Simulation summary

PBEsol predicts that W2RuPt in Pmmm (remark: without LO-TO splitting) has a highest phonon wavenumber at q = 0 (without LO–TO splitting) of 225 cm⁻¹.